| crystal | space group | theory | remark | result |
|---|---|---|---|---|
| MnTiO3 | R3c | r2SCAN+U and HSE06 | signs depend on the cell's orientation | piezoelectric stress constant (e15) 2.24 C/m²; piezoelectric stress constant (e22) 1.16 C/m²; piezoelectric stress constant (e31) 1.06 C/m²; piezoelectric stress constant (e33) 3.01 C/m² |
| CsTmSiS4 | P212121 | r2SCAN+rVV10 and r2SCAN | signs depend on the cell's orientation | piezoelectric stress constant (e14) 0.01 C/m²; piezoelectric stress constant (e25) 0.02 C/m²; piezoelectric stress constant (e36) -0.04 C/m² |
| Cs2 S3 | Cmc2₁ | r2SCAN+rVV10 and r2SCAN | signs depend on the cell's orientation | piezoelectric stress constant (e15) 0.09 C/m²; piezoelectric stress constant (e24) 0.02 C/m²; piezoelectric stress constant (e31) -0.12 C/m²; piezoelectric stress constant (e32) 0.02 C/m²; piezoelectric stress constant (e33) 0.09 C/m² |
| CaAl12O19 | P63mc | r2SCAN meta-GGA | signs depend on the cell's orientation | piezoelectric stress constant (e15) -0.30 C/m²; piezoelectric stress constant (e31) -0.07 C/m²; piezoelectric stress constant (e33) 0.84 C/m² |
| AgZn2GaO4 | I-42m | r2SCAN meta-GGA | signs depend on the cell's orientation | piezoelectric stress constant (e14) -0.60 C/m²; piezoelectric stress constant (e36) -0.72 C/m² |
| Se2 Te1 | P1 | r2SCAN+rVV10 and r2SCAN | signs depend on the cell's orientation | piezoelectric stress constant (e11) 0.99 C/m²; piezoelectric stress constant (e12) 0.30 C/m²; piezoelectric stress constant (e13) -0.72 C/m²; piezoelectric stress constant (e14) -0.13 C/m²; piezoelectric stress constant (e15) -0.07 C/m²; piezoelectric stress constant (e16) 0.04 C/m² |
| Be1 Se2 Zn1 | Pmc2₁ | r2SCAN meta-GGA | signs depend on the cell's orientation | piezoelectric stress constant (e15) 0.02 C/m²; piezoelectric stress constant (e24) 0.01 C/m²; piezoelectric stress constant (e31) 0.00 C/m²; piezoelectric stress constant (e32) 0.00 C/m²; piezoelectric stress constant (e33) -0.12 C/m² |
| CuCdAlS3 | Cm | r2SCAN meta-GGA | signs depend on the cell's orientation | piezoelectric stress constant (e31) -0.02 C/m²; piezoelectric stress constant (e32) 0.18 C/m²; piezoelectric stress constant (e33) -0.05 C/m²; piezoelectric stress constant (e35) -0.13 C/m² |